Simulation summary

GFN1-xTB (tight binding) predicts that orthorhombic ordered Si0.5Sn0.5 (Fmmm) (-0.8% biaxial strain parallel to (010)) (remark: doubtful: it relaxed to a cell whose proportions differ from the given one's by over 8%) has a volume of 28 Å³/atom. AM05 predicts that NiAg8 (I4/mmm) has a density of states within about 0.2 eV of the Fermi level of 0.333 states/eV per atom. DFT (LDA) predicts that Hf2NbIn (P4/mmm) (remark: doubtful) has a mean Fermi velocity of 3.786 10⁵ m/s. DD-RSH-CAM predicts that trigonal Sr2TeCl2 (P-3m1) has a calculated band gap of 4.8 eV. HISS predicts that orthorhombic Ti2HfC3 (Immm) has a bulk modulus of 273 GPa. TM predicts that tetragonal Rb2ZnGeS4 (I-42m) has a mean electron mass of 0.63 m_e. r²SCAN50 gives orthorhombic Ga3P2As (Pmm2) a calculated band gap of 4.1 eV. DFT-r2SCAN predicts that cubic ZnRh2In (Fm-3m) (with the lattice vectors of LiRh2In) has a lowest optical phonon at the zone centre (negative if imaginary) of 175.9 cm⁻¹. DFT-PBEsol predicts that monoclinic La4PAsBiSb (P2/m) has an energy of formation of -1.3 eV/atom. DFT-r2SCAN predicts that wolframite-type nickel tungsten oxide (+1.5% (010) biaxial strain, out-of-plane dimension fixed) (remark: not the ground state) has a net moment of 0.3 μB/atom. PBEsol+DMFT predicts that hexagonal Cr3N (P-6m2) has a largest lasting moment of a d shell in the paramagnet of 0.707 μB, a largest instantaneous moment of a d shell of 2.210 μB and a mass enhancement of the quasiparticles of 1.585. DFT-HSE06 gives tetragonal VMoTaO6 (P4_2nm) (remark: not the ground state) a net moment of 0.4 μB/atom.